We ran DFT (r2SCAN) on the point defect Sn$_{P}$ (site 2 of 6) in GaB$_2$P$_3$ (Cm, monoclinic) (substitution level 1/12) and found that its length of lattice vector a is 17.88 Å, its b lattice parameter is 3.420 Å, its c lattice constant is 5.795 Å, its average distance from the dopant site to its 4 nearest neighbors is 2.296 Å and its ΔV/V (per-atom volumes) is 2.811 %. When Pb2SSe (P4mm) is calculated with rVV10, the length of lattice vector a is 4.343 Å and the c lattice constant is 6.140 Å. We ran DFT (r2SCAN) on In$_{12}$GaSn$_3$ (P4/mmm, tetragonal) and found that its length of lattice vector a is 4.878 Å and its c lattice constant is 17.45 Å. When TiHf$_2$NbO$_8$ (Pmm2, orthorhombic) is calculated with DFT-PBEsol, the length of lattice vector a is 3.890 Å, the b lattice parameter is 3.992 Å and the c lattice constant is 9.891 Å.